| Formula | Space group | Case | Method | Remark | Result |
|---|---|---|---|---|---|
| D024 TiPt$_{3}$ | P6$_{3}$/mmc | Au$_{Pt}$ (site 1 of 2), 2.78% Au | r²SCAN | - | a 5.553 Å; unit cell dimension c 9.062 Å; average bond length at the dopant site (12 nearest neighbors) 2.802 Å; relative change in mean atomic volume 0.306 % |
| scheelite erbium vanadate | - | (001)-oriented surface, 5.5 Å film | r²SCAN | - | magnetic moment per atom 0.50 Bohr magnetons per atom |
| tetragonal LaRhPdSi$_{2}$ | I$\bar{4}$m2 | Rh$_{Si}^{0}$, 25-atom cell, from the pure elements | PET-MAD-S 1.6 (machine-learned potential) | - | formation enthalpy 0.86 eV |
| trigonal In$_{3}$N$_{2}$P | P3m1 | Pb$_{In}$ (site 3 of 6), 1 in 18 | r2SCAN+rVV10+SOC | - | near-Fermi-level density of states (DOS, window half-width ≈ 0.4 eV) 0.096 states/eV per atom |
| tetragonal ScPdAuAg | I$\bar{4}$m2 | (100)-oriented surface, 8.0 Å film | HSE06 | - | near-Fermi-level density of states (DOS, window half-width ≈ 0.2 eV) 0.543 states/eV per atom |
| tetragonal Cs$_{2}$TeI$_{4}$ | I4/mmm | Vac$_{I}^{0}$, 28-atom cell, from the pure elements | MACE-MPA-0 (machine-learned potential) | - | formation enthalpy 1.56 eV |
| orthorhombic TiFeSi | Pnma | Fe$_{Si}^{0}$, 24-atom cell, from the pure elements | PBEsol | - | formation enthalpy 2.66 eV |
| ZrNi3Ge2 | P63/mmc | - | PBEsol | - | formation energy per atom -0.59 eV/atom |
| monoclinic Sr$_{2}$Zr$_{3}$O$_{8}$ | C2/m | - | PBEsol | - | shear sound speed (polycrystalline) 3.148 km s⁻¹; elastic Debye temperature θ$_{D}$ 424.2 K |
| tetragonal Pt$_{4}$AuCu | P4/mmm | - | HSE06 | doubtful: it includes the strain energy of another functional's geometry | formation energy per atom -0.05 eV/atom |
| HfTiZnGa | I-4m2 | - | TM | - | near-Fermi-level density of states (DOS, window half-width ≈ 0.2 eV) 0.794 states/eV per atom; avg. Fermi velocity v$_{F}$ 3.244 10⁵ m/s |
| monoclinic HfZrV$_{2}$S$_{8}$ | C2/m | 2D form, 2 layers | r2SCAN+D3(BJ) | - | largest local magnetic moment (spin contribution) 1.127 μ_B |
| orthorhombic AuSnInSe$_{3}$ | Cmcm | - | PET-OMat-S (machine-learned potential) | - | cell volume per atom 26.8 Å^3/atom |
| Ta2Ni5 | Ibam | (010) surface, 10.9 Å film | MS0 | - | calculated bandgap 0.00 eV |
| rhombohedral KCuCl$_{2}$ | R$\bar{3}$m | - | PBEsol | - | a 4.838 Å; unit cell dimension c 20.88 Å; crystallographic density D$_{x}$ 2.043 g/cc; mean nearest-neighbour (NN) spacing 2.338 Å; shortest interatomic distance 2.075 Å |
| trigonal Zr$_{4}$Sn$_{2}$CN | P$\bar{3}$m1 | Sn$_{Zr}^{0}$ (next to 3 C), 32-atom cell, from the pure elements | HSE06 | doubtful: it includes the strain energy of another functional's geometry | formation enthalpy 4.59 eV |